Simulation summary

amorphous silicon oxycarbide with 9% C and no H (modelled as Si42C10O64), reaction Si-O + HCl → Si-Cl + H-O of one molecule with one Si-O bond, at one 1.66 Å bond picked as typical, with the attacked Si bonded to 3 O and 1 C, and the leaving O to 2 Si at an angle of 129° to the bond by rev-vdW-DF2 on r²SCAN+rVV10 geometries (remark: not checked against measurements; the glass is a bond-switching model) => pre-reactive complex energy relative to the separated reactants (free molecule and empty glass) -0.40 eV
c-In₂O₃, Fe substituting for In, charge +2, spin 3/2, on the In site with 6 O at a mean 2.18 Å, about S6 symmetry, nucleus: In with 6 O at 2.11 to 2.25 Å, 3.84 Å from the atom with the most spin, mean of 6 alike by DD-PBE0 on HSE06 geometries (remark: the isotropic part lacks core polarization) => Fermi contact hyperfine parameter a of ¹¹⁵In 15.9 MHz, axial hyperfine parameter b for indium-115 (with A∥ = a + 2b) 0.41 MHz
Mo-Mo contact between bcc (110) faces with interfacial Cl at 3.6 at/nm², listed from the bottom up, close-packed rows parallel by LAK + Landauer transport (remark: the same calculation in r2SCAN missed its lab check on sharp joins of pure metals; an idealized interface) => Sharvin-corrected specific resistance 0.696 fΩ m², average probability of electron reflection 43.7 %, Landauer–Büttiker conductance per unit area 0.6285 ×10¹⁵ S/m²
F on O's site in amorphous In-Ga-Zn oxide (In:Ga:Zn = 1:3:2), at an O site originally bonded to Ga at 1.84 Å, Ga at 1.85 Å, Zn at 1.99 Å by DD-PBE0 (remark: a learned potential made the glass; not checked against measurements; one site in one model; the ion has left its site, so it's more like an interstitial near a neutral vacancy) => (−/+) CTL below the CBM 0.27 eV
gas-phase dissociative ionization e⁻ + LaH(NHMe)2 → La(NHMe)2 + H⁺ + 2 e⁻ by CCSD(T)//ωB97X-D3(BJ) (remark: not checked against measurements) => thermochemical reaction threshold ΔE(0 K) 16.45 eV
bare Cu(111), reaction C4H9S* + H2 → BuSH + H* at a full inhibitor layer of butanethiol (bound by BuSH → C4H9S* + ½ H2; 6.1 per nm²), 1.48 nm² cell by RPBE//r²SCAN+rVV10 (remark: r2SCAN+rVV10 missed its lab check on layers' densities and losses) => ΔE, separated reactants → adsorbed products 0.95 eV, ΔE_r for non-interacting reactants going to non-interacting products -0.39 eV, annealed-surface reaction energy, separated reactants to separated products -0.58 eV, reaction energy for desorption of the gaseous product -1.34 eV
the gas-phase reaction MoCl5 + HOSiH2OSiH2OH → Mo(OSiH2OSiH2OH)Cl4 + HCl, second reactant: a molecular model of a pair of neighbouring silanols; surface modeled: silica by transition-state theory with Eckart tunneling on PW6B95-D3(BJ)//ωB97X-D3(BJ) (remark: not checked against measurements; a proton relay through the neighboring OH wasn't searched, and can be far lower) => log₁₀ of the second-order rate constant (cm³ molecule⁻¹ s⁻¹) in the infinite-pressure limit at 100 °C -16.0, log₁₀ of the second-order rate constant (cm³ molecule⁻¹ s⁻¹) in the infinite-pressure limit at 200 °C -16.1, log₁₀ of the second-order rate constant (cm³ molecule⁻¹ s⁻¹) in the infinite-pressure limit at 300 °C -16.1, log₁₀ of the second-order rate constant (cm³ molecule⁻¹ s⁻¹) in the infinite-pressure limit at 400 °C -16.1
amorphous SiO₂ with 4.1×10¹⁴ OH/cm², 1,3-diisopropylimidazol-2-ylidene adsorbed, 1.45 nm² cell, gas at 10 Pa by transition-state theory on rev-vdW-DF2//r²SCAN+rVV10 (remark: not checked against measurements; one patch of a glass that a learned potential made; the slab has a lower form) => log10(θ) at adsorption-desorption equilibrium for the intact molecule, 250 °C, reactions ignored -0.3
SiIOC(CH₃)(CHC(CH₃)(O))/PtSi(011) (Si-terminated, cell axes b < a < c) by rev-vdW-DF2 => q_Bader(ads) -1.02 e, work function change upon adsorption at one adsorbate per 1.58 nm² -0.22 eV, highest adsorbate normal-mode frequency (harmonic approximation) 3063 cm⁻¹
H solute at the fcc Rh Σ5 (001) twist boundary, interstitial, 1.38 solute atoms per nm² by r²SCAN + Landauer transport (remark: this method missed its lab check on pure metals' clean boundaries; may not be converged) => segregation-induced change in GB specific resistance 0.010 fΩ m², Sharvin-corrected specific resistance 0.408 fΩ m², average probability of electron reflection 49.3 %, Landauer–Büttiker conductance per unit area 1.207 ×10¹⁵ S/m²
SiO₂ on polar-face Al₀.₂₅Ga₀.₇₅N, N atom (bonded to 1 Si at 1.80 Å, 1 Al at 1.90 Å and 2 Ga at 1.95 to 1.98 Å; 0.7 Å into the Al0.25Ga0.75N from the interface at the N face (000-1) of Al0.25Ga0.75N) in a stack by HSE06 hybrid DFT (remark: one small model of the interface) => ground-state intrinsic atomic orbital charge q_IAO of N -0.97 e
rupture of the Hf–O linkage of Hf(OH)₃-OHf(OH)₃ (a molecular model of HfO₂) in water on attack by HO₂⁻ (whose O–O linkage stays intact), 3 further explicit waters, etchant at 1 mol/L, a path on which the metal first binds the new group by ωB97M-V/C-PCM//B3LYP-D4 (remark: this method missed its lab check; the metal has fewer neighbors than in many solids, so may react far more easily than its film; the metal may hold too few waters; ωB97M-V's barriers on metals are below measured ones; forms with a further bridge, which can be much lower, were left out) => ΔG‡(25 °C, largest rise from reactants or any earlier minimum) 67.1 kJ mol⁻¹, common logarithm of the transition-state theory (TST) rate per bond per second in 1 molar etchant at 25 °C 1.0
amorphous 4:2:3 indium-gallium-zinc oxide, In atom (neighbours O at 2.09, 2.12, 2.14, 2.21 and 2.42 Å; nearest metal In at 3.07 Å; 4.55 Å from the defect) at an O vacancy (charge +1; the missing O was bonded to 4 In; nearest metals In at 2.2 Å, In at 2.3 Å, In at 2.4 Å, In at 2.5 Å and In at 3.2 Å) by HSE06 on r²SCAN geometries (remark: a learned potential made the glass; it may ionize in a larger cell; this form is never the stable one in HSE06) => local s spin magnetization inside the PAW sphere 0.012 electrons, spin-up minus spin-down p occupancy of the atom's PAW sphere 0.003 electrons, d contribution to the atomic spin moment inside the PAW sphere 0.000 electrons
zero-bias MIM junction of FE ZrO₂(001) (Pca2_1) with Pd(111) on both sides, 8 cation planes thick, fcc Pd strained to fit the film, abrupt single-domain model, polarization counted from cubic fluorite by RPBE on r²SCAN+rVV10 geometries (remark: not checked against measurements; the electrode is strained by up to 5.9%) => through-thickness electric field in the film (positive along P, negative against it) 1.7 MV/cm
gas-phase dissociation SiH3(NMe2)⁺ → SiH3⁺ + NMe2 by ωB97M-V//ωB97X-D3(BJ) (remark: not checked against measurements) => 0 K dissociation energy 3.74 eV
Si₃N₄ with an amorphous structure, reaction Si-N + H2 → Si-H + H-N of one molecule with one Si-N bond, at one 1.79 Å bond picked for a low transition state, with the attacked Si bonded to 4 N, and the leaving N to 3 Si at angles of 108° and 123° to the bond by PBE0-D3(BJ) on r²SCAN+rVV10 geometries (remark: a learned potential made the glass) => calculated zone-centre energy gap of the cell prior to the molecule's arrival 5.17 eV, calculated supercell band gap at Γ with the unreacted molecule nearby 5.24 eV, calculated HOMO–LUMO gap of the transition-state cell at Γ 5.36 eV, calculated Γ-point band gap of the product supercell 5.44 eV